DFT results

compound  space group  theory  electronic density of states near the Fermi level (within about 0.4 eV) [states/eV per atom]
Ta3Nb4Mo  Im-3m  DFT-LDA  1.283